Cr5Si3 (P63/mcm): theory against experiment

Density: measured: 5.71 g/cm³ (hexagonal, stabilized by C, N or O) | calculated: DFT-PBEsol 6.13 g/cm³